According to DFT (LDA), Rb3Ge3BrCl2I6 in Cm has an electron effective mass m* of 0.08 m₀. At the DFT-PBEsol level, a 2D form of romarchite (SnO) (2L) shows an E_vac − E_VBM of 4.62 eV. Measurements on SnO (P4/nmm) find an ionisation energy of 4.65 eV (film, p-type, measured in air, photoelectron spectroscopy in air). According to DFT-PBEsol, a sheet of 1T-HfS2 in P-3m1 (5 layers) has an electron affinity χ of 5.33 eV. At the DFT-PBEsol level, ordered Mg0.5Zn0.5Ag3 in #123 shows a density of electronic states g(E) within roughly 0.4 eV on either side of the Fermi level of 0.286 states/eV per atom. According to rev-vdW-DF2, a 2D form of SnBiSbTe4 in #160 (1-layer) has a mean NN distance of 3.089 Å, a distance between the outermost atomic planes of 11.23 Å and a unit-cell parameter a of 4.376 Å. According to DFT-PBE, In2PAs in P3m1 has a V/N of 28.0 Å^3/atom. At the DFT-PBEsol level, a GeSi5(100) slab in #44 (d_slab = 7.8 Å, hydrogen termination) shows an E_vac − E_VBM of 4.67 eV. According to DFT-PBE, a neutral H_i center in Cd2HgS2Se in #156 (24-atom supercell, referenced to the pure elements) has a ΔE_f of 0.82 eV. According to MACE-MPA-0 (machine-learned potential), Ga2ScAlO6 in #1 has a Voigt–Reuss–Hill shear modulus of 58.95 GPa, a Young's modulus (Voigt–Reuss–Hill average) of 155.4 GPa, a highest Γ-point phonon frequency of the simulation cell of 720.8 cm^-1, an E_mix (ref. GaAlO3 and GaScO3, both Cm) of 6.482 meV atom⁻¹, a Poisson's ratio ν_H in the Hill approximation of 0.318 and a longitudinal wave velocity of the polycrystalline aggregate of 6.949 km s⁻¹. At the PBEsol+D3(BJ) level, a neutral Te vacancy (next to 1 Bi and 2 Sb) in a sheet of Bi2InSbTe6 (20-atom cell) (remark: doubtful) shows an E_vac − E_VBM of 4.65 eV. At the DFT-PBEsol level, a neutral V_Si center (next to 4 Hf, 2 Pt and 4 Si) in HfPtSi2 in #26 (32-atom supercell, referenced to the pure elements) (remark: doubtful: it relaxed to a cell whose proportions differ from the given one's by over 8%) shows a ΔE_f of 2.29 eV. According to TASK, BaSr3Ca2Mo2O12 in P-4m2 (remark: doubtful) has a hole conductivity effective mass (directional harmonic mean) of 1.309 m₀. At the DFT-PBE level, ordered Mg0.75Zn0.25O in #215 shows a Voigt–Reuss–Hill shear modulus of 45.59 GPa, a Young's modulus (Voigt–Reuss–Hill average) of 121.1 GPa and an E_mix (ref. ZnO and MgO, both F-43m) of -9.989 meV atom⁻¹. At the r2SCAN+D3(BJ) level, Si substituting for As (site 5 of 6) in GaB5As6 in Cm (1 in 18) shows a ΔE_sub of 0.34 eV. At the MACE-MPA-0 (machine-learned potential) level, Cu5Al in #10 shows a lowest optical-branch frequency at the BZ center (negative for an imaginary mode) of 81.25 cm^-1. At the DFT-PBE level, a (110)-oriented slab of PtAl (approximately 13 Å thick, with Ga on the outermost Al sites) shows a WF of 4.81 eV.